1. GeHf2C2Sn in P3m1, no. 156: MACE-MPA-0 (machine-learned potential) volume 18.6 Å³/atom
2. Sr2SnTiO6 in I4/m, no. 87, -1% (100) biaxial strain: DFT (PBEsol) volume 12.4 Å³/atom
3. AlB3As4 in P-43m, no. 215, -3% (001) biaxial strain: GFN1-xTB (tight binding) volume 14.6 Å³/atom
4. Ga3AlAs4 in I-42m, no. 121, +0.5% (100) biaxial strain: GFN1-xTB (tight binding) volume 23.5 Å³/atom